[rev-vdW-DF2] Ir(MeCp)(cod) adsorbed on Ir(211) precovered with 7.7 NH per nm², 1.82 nm² cell, cod: 1,5-cyclooctadiene: longest Ir-C bond length in the adsorbate = 2.31 angstrom, r_max(C–C), adsorbate-internal bonds = 1.54 angstrom